## Sc<sub>3</sub>MgC (Pm-3m, #221)
LDA results
ρ: 3.08 g/cm³
formation energy with respect to competing phases: -14 meV atom⁻¹
DOS(E<sub>F</sub>): 1.54 per eV per atom

## Nd<sub>3</sub>Zn<sub>4</sub>Si<sub>4</sub> (Immm, #71)
revTPSS results
ρ: 6.43 g/cm³
DOS(E<sub>F</sub>): 0.27 per eV per atom

## ordered Mg<sub>0.5</sub>Zn<sub>0.5</sub>Te (P-4m2, #115)
r2SCAN+rVV10 results
ρ: 4.66 g/cm³
formation energy with respect to competing phases: 21 meV atom⁻¹
atomization energy per atom: 2.89 eV atom⁻¹

## La<sub>2</sub>MgAl<sub>3</sub> (R-3m, #166)
r2SCAN+rVV10 results
ρ: 4.55 g/cm³
formation energy with respect to competing phases: 0 meV atom⁻¹
atomization energy per atom: 4.03 eV atom⁻¹
DOS(E<sub>F</sub>): 0.51 per eV per atom

## LaWBO<sub>6</sub> (P2<sub>1</sub>, #4)
r2SCAN results
ρ: 6.18 g/cm³
formation energy with respect to competing phases: 1 meV atom⁻¹
atomization energy per atom: 6.79 eV atom⁻¹

## Zr3GeO8 (I-42m)
r2SCAN results
ρ: 5.97 g/cm³
formation energy with respect to competing phases: 2 meV atom⁻¹
atomization energy per atom: 6.91 eV atom⁻¹

## Sr4ZrN4 (P-1)
r2SCAN results
ρ: 4.65 g/cm³
formation energy with respect to competing phases: -50 meV atom⁻¹
atomization energy per atom: 4.68 eV atom⁻¹

## Li<sub>3</sub>SnB<sub>5</sub>O<sub>10</sub> (P-1, #2)
r2SCAN results
ρ: 2.72 g/cm³
formation energy with respect to competing phases: 50 meV atom⁻¹
atomization energy per atom: 5.95 eV atom⁻¹

## TiRh2Cu (P4/mmm)
r2SCAN+rVV10 results
ρ: 9.90 g/cm³
formation energy with respect to competing phases: 8 meV atom⁻¹
atomization energy per atom: 5.75 eV atom⁻¹
DOS(E<sub>F</sub>): 0.93 per eV per atom

## Ti3VC2 (Imma)
r2SCAN results
ρ: 4.81 g/cm³
formation energy with respect to competing phases: 66 meV atom⁻¹
atomization energy per atom: 6.35 eV atom⁻¹
DOS(E<sub>F</sub>): 0.49 per eV per atom

## ordered Mg<sub>0.5</sub>Hg<sub>0.5</sub>Se (P-4m2, #115)
r2SCAN+rVV10 results
ρ: 5.79 g/cm³
formation energy with respect to competing phases: 37 meV atom⁻¹
atomization energy per atom: 2.82 eV atom⁻¹

## Mg<sub>6</sub>GaSn<sub>2</sub> (P-62m, #189)
r2SCAN results
ρ: 3.75 g/cm³
formation energy with respect to competing phases: 45 meV atom⁻¹
atomization energy per atom: 2.35 eV atom⁻¹
DOS(E<sub>F</sub>): 0.22 per eV per atom

## CuAlTe<sub>2</sub> (I-42d, #122)
r2SCAN results
ρ: 5.24 g/cm³
formation energy with respect to competing phases: -35 meV atom⁻¹
atomization energy per atom: 3.43 eV atom⁻¹
experimental value: density 5.47 g/cm³ (chalcopyrite, 298 K)

## Ag<sub>8</sub>Cd<sub>15</sub>Al<sub>8</sub>RhO<sub>32</sub> (I-4, #82)
r2SCAN results
ρ: 6.14 g/cm³
formation energy with respect to competing phases: 132 meV atom⁻¹
atomization energy per atom: 4.14 eV atom⁻¹

## Y<sub>2</sub>NICl<sub>2</sub> (C2/m, #12)
r2SCAN+rVV10 results
ρ: 3.95 g/cm³
formation energy with respect to competing phases: 41 meV atom⁻¹
atomization energy per atom: 5.16 eV atom⁻¹

## Ca<sub>2</sub>Co<sub>3</sub>O<sub>8</sub> (C2/m, #12), non-spin-polarized
r2SCAN results
ρ: 4.48 g/cm³
atomization energy per atom: 4.95 eV atom⁻¹
DOS(E<sub>F</sub>): 0.879 per eV per atom